* In1 N4 Sc2 Y1 (space group Cmmm), biaxially strained by +0.5% in the (001) plane: PBEsol+SOC theoretical band gap 0.73 eV
* Ba1 Mg4 Si1 Sn2 (space group P4/mmm), constrained to the BaMg₄Ge₂Si lattice: r2SCAN (remark: without LO-TO splitting) highest Γ-point phonon frequency 334 1/cm
* Au1 In1 Sb2 (space group Pmm2), constrained to the InGaSb₂ lattice: PBEsol (remark: doubtful: the cells may differ in a second way, such as a distortion that only some of them made, so their differences needn't come from the stated change; without LO-TO splitting) highest Γ-point phonon frequency 129 1/cm
* LaYTl2Te3S (space group Pm): PET-MAD-S 1.6 (machine-learned potential) transverse sound velocity vt of the polycrystalline aggregate 1.620 km/s, elastic-constant Debye temperature TD 163.5 K
* Nb1 Pt2 Se3 Te3 (space group P3m1): rVV10 formation enthalpy -0.33 eV per atom
* Ra2Mg4Se3S3 (space group C2): PBEsol formation enthalpy -1.56 eV per atom
* C2 Ta1 Ti1 V1 (space group C2): PET-OMat-S (machine-learned potential) highest Gamma-point phonon wavenumber of the calculated cell 773.5 1/cm, energy of mixing ΔE_mix (reference states: TiTa₂C₂ and TiV₂C₂, both in space group Immm) 35.19 meV per atom
* Al2 Ni4 Y1 Zr1 (space group P-6m2): r2SCAN electron-phonon resistivity at 300 K 25.7 micro-ohm cm